Computed values

Crystal, Symmetry, Theory, Remark, Electron band mass [m_0]
Mg3Zn3S2Se2Te2, "C2, No. 5", GGA-PBEsol, -, 0.15
Rb2ThPbS4, "P2/m, No. 10", MS0, -, 0.96
InAlO3, "R3m, No. 160", LAK, -, 0.29
ordered CaAl0.5Ga0.5TaO5, "C2, No. 5", r2SCAN+D3(BJ), -, 0.96
CaGeAs2O8, "C2/m, No. 12", GGA-PBEsol, -, 0.44
ordered Cs0.4Na0.6H, "C2/m, No. 12", HSE, doubtful, 0.53
Sc2In2YN5, "C2/m, No. 12", GGA-PBEsol, -, 0.48
Ca3In2O6, "I4/mmm, No. 139", r2SCAN+D3(BJ), -, 0.34
GeSnSSe, Cm, HSE, doubtful: it relaxed to a cell whose proportions differ from the given one's by over 8%, 0.26
Sr2Ca2Pb2P2BiSb, "Cm, No. 8", GGA-PBEsol, doubtful: the gap is so narrow that the bands may be inverted, 0.42
BaSiS3, "C2/m, No. 12", GGA-PBEsol, doubtful, 0.72
Sr3In4O9, "R3, No. 146", GGA-PBEsol, -, 0.28
Sr4CaO5, I4/m, r2SCAN+D3(BJ), doubtful, 0.53
K2NaSc3Se6, "Cm, No. 8", r2SCAN+D3(BJ), doubtful, 0.85
LiAlSe2, P-3m1, TASK, -, 0.39
ordered Mo0.5W0.5O3, "Cmm2, No. 35", GGA-PBEsol, doubtful, 0.40
Cs2CaMgSb2, "P-4m2, No. 115", r²SCAN, -, 0.23
ordered Mg0.25Cd0.5Zn0.25Se, "Cm, No. 8", GGA-PBEsol, -, 0.10
KSrSb, P4/nmm, r²SCAN, -, 0.26
Ca2AuP, "R3m, No. 160", TASK, -, 0.51
CsKNb2O6, R3m, LDA, -, 1.43
ordered Sr2OI1.5Br0.5, "Cm, No. 8", r2SCAN+D3(BJ), -, 0.54
ordered YInSe1.5S1.5, "Cm, No. 8", rVV10, -, 0.20
LuScTa2O8, P2, GGA-PBEsol, -, 1.71